We ran r2SCAN meta-GGA on Mg2MnZn (F-43m) and found that its total magnetic moment per atom is 0.99 Bohr magnetons per atom.
We ran r2SCAN meta-GGA on Ce3Y4O12 (R3) and found that its total magnetic moment per atom is 0.00 Bohr magnetons per atom.
When MgInAlTe4 (I-4) is calculated with r2SCAN meta-GGA, the total magnetic moment per atom is 0.00 Bohr magnetons per atom.
When orthorhombic perovskite CeLuO3 is calculated with r2SCAN+U (remark: the magnetic order is undecided), the total magnetic moment per atom is 0.20 Bohr magnetons per atom.
We ran DFT (PBE) on Ga2Te5 (I4/m) and found that its total magnetic moment per atom is 0.00 Bohr magnetons per atom.
When Sr3LaN6 (R3c) is calculated with r2SCAN meta-GGA (remark: the magnetic order is undecided), the total magnetic moment per atom is 0.30 Bohr magnetons per atom.
When CsScI3 (P6_3/mmc) is calculated with r2SCAN meta-GGA, the total magnetic moment per atom is 0.00 Bohr magnetons per atom.
When LaBiMoO6 (Pcca) is calculated with r2SCAN+U, the total magnetic moment per atom is 0.00 Bohr magnetons per atom.
We ran DFT (PBE) on LuThPd2 (Amm2) and found that its total magnetic moment per atom is 0.00 Bohr magnetons per atom.
We ran r2SCAN meta-GGA on Nb6RhAu (Pm-3) and found that its total magnetic moment per atom is 0.00 Bohr magnetons per atom.
When Zr2InH (I4/mcm) is calculated with r2SCAN meta-GGA, the total magnetic moment per atom is 0.00 Bohr magnetons per atom.
When SrRuO4 (I4_1/a) is calculated with DFT (PBE), the total magnetic moment per atom is 0.00 Bohr magnetons per atom.